Calculated properties

AgGaGeS4 (AGGS) (space group #82), N_S, under the most favorable growth conditions for the defect by r2SCAN with HSE06 band edges → formation energy with Fermi level in mid gap 2.52 eV
Ba5Mg18Si13 (space group P-62m), (11-20) surface, ending in Ba2Si over 2 Mg and, on the other side, ending in 2 Mg over 2 Ba by r²SCAN → mean surface energy 0.82 J/m², mean tensile surface stress averaged over directions 1.0 N/m
NdEr3S6 (space group P21/m), Mg on Nd's site, in the growth that favours it most by r2SCAN with HSE06 band edges → formation energy with Fermi level at valence band top (charge +1) 1.12 eV, formation energy with Fermi level at valence band top (charge -1) 2.02 eV
Ba3I2S4 (space group #15), Se_I by r2SCAN+rVV10 with HSE06 band edges → emission width at 300 K (electron capture at charge 0) 0.41 eV